α-cristobalite SiO2(101) surface with 4.9 single silanol groups per nm², band of the symmetric Si-C stretch of CH3 bonded to Si (mixed with the symmetric Si-O stretch of O bonded to two Si; one mode per cell) at the reacting site before the step O-SiMe3* + SiH2(NEt2)2 → O-SiH2(NEt2)* + SiMe3(NEt2) (earlier: SiMe3(NMe2) binds at O-H and loses NMe2 as HNMe2), cell covering 1.6 square nanometres
functional: PBEsol
bond length averaged over the stretching bonds: 1.864 Å